DFT results

Ba2BiNbO6 (Pmm2)
functional: SevenNet-l3i5 (machine-learned potential)
lowest optical phonon at the zone centre (negative if imaginary): -150.8 cm⁻¹

strontium digallide (P6/mmm)
functional: PET-MAD-S 1.6 (machine-learned potential)
lowest optical phonon at the zone centre (negative if imaginary): 92.39 cm⁻¹

Hg6S5Te (P3m1)
functional: MACE-MPA-0 (machine-learned potential)
lowest optical phonon at the zone centre (negative if imaginary): 15.76 cm⁻¹

TaTi2MoCN3 (P3m1)
functional: SevenNet-l3i5 (machine-learned potential)
lowest optical phonon at the zone centre (negative if imaginary): 57.66 cm⁻¹

Sr2TiNbO6 (P4/mmm)
functional: SevenNet-0 (machine-learned potential)
lowest optical phonon at the zone centre (negative if imaginary): 77.74 cm⁻¹

B2NP (R3m), (11-20) in-plane biaxial strain of +0.8%
functional: GFN1-xTB (tight binding)
lowest optical phonon at the zone centre (negative if imaginary): 283.1 cm⁻¹

CdZnSeTe (Pmm2), (100) in-plane biaxial strain of -2.4%
functional: DFT (PBEsol)
lowest optical phonon at the zone centre (negative if imaginary): 41.39 cm⁻¹

WMo3S8 (P-6m2), (0001) in-plane biaxial strain of -1%
functional: PBE+D3(BJ)
lowest optical phonon at the zone centre (negative if imaginary): 23.04 cm⁻¹
mean electronic relative permittivity: 12.39
long-wavelength refractive index (mean over directions): 3.519